r²SCAN+rVV10 run on Cs2NpBr6 in Fm-3m, no. 225 finished: maximum phonon wavenumber = 212 1/cm, ω_LO,max at Γ = 210 1/cm, average phonon frequency ⟨ω⟩ = 85 1/cm, T_D derived from the average phonon frequency = 163 K, largest phonon band gap = 63 1/cm, zero-point energy = 15.8 meV per atom